Calculated properties

At the r2SCAN+rVV10 level, AuCsBr2 in I4/mcm shows a theoretical density of 5.54 g/cm³ and a cohesive energy of the solid of 2.98 eV/atom. At the PBE level, In3Mg in Pm-3m shows a theoretical density of 6.03 g/cm³, a decomposition energy (negative if stable) of 2 meV/atom, a cohesive energy of the solid of 2.16 eV/atom and an electronic density of states at the Fermi level N(EF) of 0.35 per eV per atom. According to PBE, RuNi2 in Immm has a theoretical density of 10.15 g/cm³, a decomposition energy (negative if stable) of 114 meV/atom, a cohesive energy of the solid of 5.31 eV/atom and an electronic density of states at the Fermi level N(EF) of 1.59 per eV per atom. When GaTlSe2 (I4/mcm) is measured, the density is 6.72 g/cm³ (TlSe type, high-pressure form II, directly measured density). According to r2SCAN+rVV10, GaTlSe2 in I4/mcm has a theoretical density of 6.94 g/cm³, a decomposition energy (negative if stable) of -81 meV/atom and a cohesive energy of the solid of 3.37 eV/atom.